[HSE06@PBE] WMoSSe₃ (No. 6), two-dimensional crystal, 2 layers (remark: doubtful): valence band maximum below the vacuum level = 5.56 eV
[TM] NaIn2I3 (Immm), (001) surface, 14.3 Å film: valence band maximum below the vacuum level = 5.04 eV
[N12] Al₅PSb₄ (112̄0) surface (No. 160), 4.3 Å film: valence band maximum below the vacuum level = 5.03 eV
[DFT-r2SCAN] Al₂CO (110) surface (No. 122), 7.8 Å film: valence band maximum below the vacuum level = 5.01 eV
[DFT (LDA)] BaRhBiO₆ (112̄0) surface (No. 149), 5.4 Å film: valence band maximum below the vacuum level = 6.03 eV
[vdW-DF2] ZnBi₂O₆ (112̄0) surface (No. 162), 8.2 Å film: valence band maximum below the vacuum level = 8.15 eV
[DFT-PBEsol] Sr₂Ag₂PBi (112̄0) surface (No. 156), 4.6 Å film: valence band maximum below the vacuum level = 3.33 eV
[r2SCAN+D3(BJ)] MgI2 (P3m1), sheet, 2 layers: valence band maximum below the vacuum level = 6.72 eV
[DFT-r2SCAN] CdSnZnO₃ (010) surface (No. 11), 8.8 Å film: valence band maximum below the vacuum level = 5.25 eV
[DFT-PBEsol] AgInTe₂ (112̄0) surface (No. 156), 9.1 Å film: valence band maximum below the vacuum level = 5.16 eV
[r2SCAN+D3(BJ)-ATM] GaAl₂AsSb₂ (100) surface (No. 119), 10.6 Å film: valence band maximum below the vacuum level = 4.95 eV
[DFT (LDA)] Pb₇S₃Se₄ (100) surface (No. 12), 8.6 Å film: valence band maximum below the vacuum level = 4.69 eV
[r2SCAN+D3(BJ)] ScSCl (No. 59), two-dimensional crystal, 3 layers: valence band maximum below the vacuum level = 7.05 eV
[DFT-PBEsol] GaAlNSb (Cc), (010) surface, 11.2 Å film: valence band maximum below the vacuum level = 4.55 eV
[HSE06+D3(BJ)] Na₂ZrCl₆ (No. 148), two-dimensional crystal, 3 layers: valence band maximum below the vacuum level = 8.99 eV
[DFT (LDA)] BaScAuTe₃ (110) surface (No. 11), 11.5 Å film: valence band maximum below the vacuum level = 4.52 eV
[revTPSS] SnPt₂O₆, Va_Pt⁰ center in a sheet, 27-atom cell (remark: doubtful): valence band maximum below the vacuum level = 7.59 eV
[rVV10] HfPt2S2Se4 (C2/m), sheet, 1 layer: valence band maximum below the vacuum level = 5.69 eV
[DFT-r2SCAN] LiC₂HO₂ (010) surface (No. 2), 4.7 Å film: valence band maximum below the vacuum level = 6.49 eV
[DFT (LDA)] Y₂Sc₅N₇ (100) surface (No. 12), 10.2 Å film: valence band maximum below the vacuum level = 3.31 eV
[DFT-HSE06] SrCuAs, film, in (112̄0) orientation,, about 8 Å thick (on the ordered crystal's own axes) (remark: doubtful: this k-mesh is coarse for a metal): valence band maximum below the vacuum level = 3.58 eV
[DFT-r2SCAN] Ga₂Al₃P₅ (112̄0) surface (No. 160), 3.9 Å film: valence band maximum below the vacuum level = 6.12 eV
[DFT-PBEsol] CsRbY2Se4 (P-6m2), (11-20) surface, 10.4 Å film: valence band maximum below the vacuum level = 4.15 eV
[DFT-r2SCAN] AgGaO₂ (100) surface (No. 33), 8.2 Å film: valence band maximum below the vacuum level = 5.71 eV